orthorhombic NaPdPS4 [Fmmm, orthorhombic], neutral point defect P_S, cell size N_atoms = 28 / WC / net spin magnetisation per cell: 1 μB / largest single-site spin moment (m_max): 0.522 μB
monoclinic MgGeO3 [P21/m, monoclinic] / rev-vdW-DF2 / electron band mass: 0.37 mₑ
orthorhombic Ta3NbP4 [Imm2, orthorhombic] / OFR2 / density of states N(E) averaged over approximately EF ± 0.2 eV: 0.164 states/eV per atom
tetragonal Pt8In [I4/mmm, tetragonal], (100) facet, film 12.6 angstroms in thickness / HSE06 hybrid DFT (remark: doubtful: it includes the strain energy of another functional's geometry) / specific surface energy: 2.08 J m-2
TaRuSi [Pnma], neutral Ta vacancy, 24-atom cell, from the pure elements / DFT (PBEsol) / E_f: 3.58 eV
monoclinic MgCu8In3 [Cm, monoclinic], point defect Zn_In (next to 12 Cu, 1 In and 3 Mg), 1 of 9 replaced / DFT (PBEsol) / density of states N(E) averaged over approximately EF ± 0.4 eV: 0.364 states/eV per atom
monoclinic GaAlCl4 [P21/c, monoclinic], (001) facet, film 14.1 angstroms in thickness / DFT (PBEsol) / CBM depth below vacuum: 2.80 eV
trigonal Ti2NbAl3 [P-3m1, trigonal], point defect W_Nb, 1 of 6 replaced / mBEEF / substitutional energy: 0.38 eV
tetragonal Ni2InSnBi2 [P42/mcm, tetragonal] / r2SCAN meta-GGA / density of states N(E) averaged over approximately EF ± 0.4 eV: 0.476 states/eV per atom / E_mix (ref. Ni2InSn3 and Ni2InBi3, both P42/mcm): 24.43 meV/atom
TiMoSi [P31m], Hf substituting for Ti, 1 in 9 / HSE06 hybrid DFT / density of states N(E) averaged over approximately EF ± 0.4 eV: 0.567 states/eV per atom
hexagonal La3MnGaS7 [P63, hexagonal], neutral point defect Vac_La, cell size N_atoms = 24 / HSE06 hybrid DFT (remark: not the ground state) / theoretical widest band gap in the vicinity of the Fermi level: 0.671 eV / theoretical gap between the highest occupied and lowest unoccupied levels: 0.671 eV / net spin magnetisation per cell: 7 μB / largest single-site spin moment (m_max): 3.973 μB
orthorhombic PdSn [Pnma, orthorhombic], (110) facet, film 5.0 angstroms in thickness / r2SCAN meta-GGA / specific surface energy: 1.00 J m-2
tetragonal Mn3Fe [I4/mmm, tetragonal] / DFT (PBEsol) (remark: doubtful) / mean atomic volume: 10.5 Å³/atom
Al5PAsSb3 [Imm2] / HSE06 hybrid DFT / a: 4.199 Å / unit cell dimension b: 4.200 Å / lattice constant c: 29.55 Å / density: 3.863 g/cm³ / ⟨dNN⟩: 2.551 Å / smallest interatomic separation: 2.444 Å
WPt12Cu3 [P4/mmm], Ni substituting for Pt (site 5 of 5), 4.17% Ni / r2SCAN meta-GGA / density of states N(E) averaged over approximately EF ± 0.4 eV: 0.820 states/eV per atom / net spin magnetisation per cell: 0.002 μB / largest single-site spin moment (m_max): 0.001 μB
tetragonal Ti4Ga5Sn [P4/m, tetragonal], (110) facet, film 17.9 angstroms in thickness / HSEsol (remark: doubtful: it includes the strain energy of another functional's geometry) / specific surface energy: 2.18 J m-2
CuAl5, (110) film, thickness ≈ 9 Å, indexed as {111} in the underlying cubic cell, Mg substituted for the outermost Al / DFT-LDA / work function: 4.10 eV
monoclinic MgPb2SnSe4 [C2/m, monoclinic], (010) facet, film 6.3 angstroms in thickness / r2SCAN meta-GGA / specific surface energy: 0.52 J m-2
monoclinic InGa2AlSe6 [C2/c, monoclinic], (001) facet, film 9.8 angstroms in thickness / PET-OMat-S+D3(BJ) (machine-learned potential) / specific surface energy: 0.46 J m-2
trigonal HgZn2S3 [P3m1, trigonal] / DFT (PBEsol) / Debye temperature ΘD from the average sound velocity: 259.5 K
CaSc2SiN4 [Cmcm], neutral Sc vacancy, 48-atom cell, from the pure elements / HSE06 hybrid DFT (remark: doubtful: it includes the strain energy of another functional's geometry) / E_f: 11.00 eV
monoclinic Ge2STe [P21/m, monoclinic] / r2SCAN meta-GGA / mean atomic volume: 25.2 Å³/atom
rhombohedral RbLi2YCl6 [R-3, rhombohedral], neutral point defect Vac_Cl, cell size N_atoms = 40 / r2SCAN meta-GGA / theoretical widest band gap in the vicinity of the Fermi level: 4.388 eV / theoretical gap between the highest occupied and lowest unoccupied levels: 1.237 eV
trigonal TaMoS3Se [P3m1, trigonal], point defect Sb_Se (next to 3 Ta), 1 of 6 replaced / r²SCAN+D3(BJ) / density of states N(E) averaged over approximately EF ± 0.4 eV: 0.347 states/eV per atom